gas-phase dissociation AlMe(acac) → Al(acac) + CH3, acac: acetylacetonato by r2SCAN-D4//ωB97X-D3(BJ) (remark: not checked against measurements) -> 0 K bond dissociation energy 2.04 eV
La7Pt3 [P63mc, no. 186], relaxed using the r2SCAN functional by r2SCAN with spin–orbit coupling + Boltzmann transport with a constant relaxation time (remark: the same calculation in r2SCAN missed its lab check on Hall coefficients for a constant mean free path; the mean Hall coefficient's sign depends on the scattering that is assumed) -> ordinary low-field Hall coefficient RH for B ∥ a at 295 K (negative for electrons) 12.2 ×10⁻¹⁰ m³/C, weak-field ordinary Hall constant at 295 K for a c-axis field (positive if hole-like) 2.03 ×10⁻¹⁰ m³/C, ordinary ⟨RH⟩ (295 K, B → 0, orientation average) 8.79 ×10⁻¹⁰ m³/C
Ag (elemental silver) [Fm-3m, no. 225], phosphorus substitutional (P_Ag) by RPBE (remark: the same calculation in PBEsol missed its lab check) -> relaxation volume ΔV_rel -3.1 Å3, dE_f/dε for biaxial strain in the (111) plane, tension positive 17 meV/%, strain coefficient of the formation energy for uniaxial stress along [100], tension positive 2 meV/%
Si3N4(0001) (β phase, OH: 6.0 nm⁻², NH: 6.0 nm⁻²), N atom (in C8H25HfN4; bonded to H, 2 C and Hf; donating an H bond to O) of reacted Hf(NMe2)4 (turned into C8H25HfN4 (with H from the slab, on O)), adsorbed at a surface density of 0.67 × 10¹⁴ per cm² by HSE06 ΔSCF on r2SCAN+rVV10 geometries (remark: not checked against measurements; the surface is metastable, as it has a lower form; other products may be lower) -> N 1s XPS chemical shift vs. N bonded to 2 C and one Hf in gaseous tetrakis(dimethylamido)hafnium 2.86 eV
substrate-free TiO2 film (tetragonal rutile, P42/mnm) with (001) orientation and 10 layers of cations, unpassivated by r2SCAN+rVV10 (remark: not checked against measurements; the k-mesh can miss a band edge) -> average bulk-based EA of the two surfaces 3.75 eV
Ti at an W site in a-W4N, mean of the per-site values by PBEsol on r2SCAN geometries (remark: not checked against measurements; a learned potential made the glass; other atoms move most in some hops; sites were chosen for an easy hop of the host's atom) -> barrier to jump into a neighbouring W vacancy 0.35 eV
4H-SiC(0001) with 1 ML of OH atop Si, after OH-to-Cl exchange at 1.0 sites per nm², reaction OH(surface) + HCl(g) → Cl(surface) + H2O(g), 0.98 nm² surface cell by RPBE//r2SCAN+rVV10 (remark: r2SCAN+rVV10 missed its lab check on metals; on the hexagonally stacked one of this polytype's two terraces; the starting surface has a lower form) -> mean energy change of the reaction on going from zero to this coverage 0.48 eV
gas-phase ion-pair formation e⁻ + SiH2(NMe3) → SiH2⁻ + NMe3⁺ + e⁻ by B2GP-PLYP-D3(BJ)//ωB97X-D3(BJ) (remark: not checked against measurements) -> 0 K thermochemical limit for the reaction 8.09 eV